Computed values

According to r2SCAN+rVV10, the reaction O-SnI3* + H2O → O-SnI2(OH)* + HI (co-reactant's ligand exchange; following O-H* + SnI4 → O-SnI3* + HI; the grafted Sn is bonded to one O of the surface) on α-cristobalite SiO2(101) with a single-silanol surface concentration of 4.9 × 10¹⁴ cm⁻² (lateral cell size 1.63 nm²) (remark: not checked against measurements) has an E(pre-reaction complex) − E(surface) − E(gas-phase reactant) of -0.88 eV, an energy of reaction ΔEr (reactants and products both separated) of 0.61 eV, a ΔE (separated reactants → adsorbed products, before desorption) of 0.19 eV and a ΔE_des (gaseous product) of 0.43 eV.